According to LAK ΔSCF on r2SCAN geometries, the O atom (of those within 4 Å) whose 1s level changes most at an O vacancy (charge +2) in non-crystalline InGaZnO4 formed by cooling at 270 kelvin per picosecond (remark: not checked against measurements; a learned potential made the glass; without the cell's charged background, about 0.2 eV higher per unit of positive charge; some sites aren't minima in HSE06; some sites include a lasting rearrangement of the glass) has a core-level O 1s binding-energy shift (relative to its element's mean in the defect-free film, mean over 32 sites) of 0.60 eV, a core-level O 1s binding-energy shift (relative to its element's mean in the defect-free film, lowest of 32 sites) of -0.99 eV, a core-level O 1s binding-energy shift (relative to its element's mean in the defect-free film, highest of 32 sites) of 1.42 eV, a core-level O 1s binding-energy shift (relative to its element's mean in the defect-free film, mean over the 4 sites where it's bonded to 2 In and 1 Ga) of -0.01 eV, a core-level O 1s binding-energy shift (relative to its element's mean in the defect-free film, mean over the 3 sites where it's bonded to 2 In and 2 Zn) of 0.30 eV and a core-level O 1s binding-energy shift (relative to its element's mean in the defect-free film, mean over the 6 sites where it's bonded to 1 In and 2 Ga) of 1.19 eV.